DFT results

| formula | space group | functional | remark | formation enthalpy [eV/atom] |
|---|---|---|---|---|
| orthorhombic ordered Hf1.5Ti4.5Ga2N | Fmmm, No. 69 | PET-OMAD-S (machine-learned potential) | - | -0.71 |
| trigonal Pt3Pd2Zn4 | P-3m1, No. 164 | PET-OMat-S (machine-learned potential) | - | -0.49 |
| orthorhombic ordered Sn0.6Si0.4 | Imm2, No. 44 | N12 | doubtful: it includes the strain energy of another functional's geometry | 0.15 |
| cubic HfTaIr6 | Fm-3m, No. 225 | r2SCAN | - | -0.83 |
| tetragonal Nb2FeB2 | P4/mbm, No. 127 | r2SCAN | doubtful | -0.65 |
| rhombohedral PdNiCu2 | R-3m, No. 166 | PBEsol | - | 0.01 |
| orthorhombic RbInPo | Cmcm, No. 63 | PET-MAD-S 1.6 (machine-learned potential) | - | -0.72 |
| hexagonal TiPdSi | P-62m, No. 189 | r2SCAN | - | -0.84 |
| monoclinic ZrNb2V3Ir2 | C2, No. 5 | LDA | doubtful: it includes the strain energy of another functional's geometry | -0.38 |
| HfZr2S3Se3 | Cm | vdW-DF2 | doubtful: it includes the strain energy of another functional's geometry | -1.60 |
| tetragonal CaSc2Pd2 | P4/mbm, No. 127 | PBEsol | - | -0.63 |
| monoclinic MgPt2Si2 | C2/m, No. 12 | r²SCAN-L | doubtful: it includes the strain energy of another functional's geometry | -0.61 |
| tetragonal Zn2SnSe4 | P-42m, No. 111 | r2SCAN | - | -0.64 |
| orthorhombic Ti2AgAu3 | Imma, No. 74 | PBEsol | - | -0.30 |
| monoclinic FeCu4SeS3 | Cm, No. 8 | r2SCAN | - | -0.37 |
| Ti3Ni5 | Amm2 | RPA@PBEsol | doubtful: it includes the strain energy of another functional's geometry | -0.31 |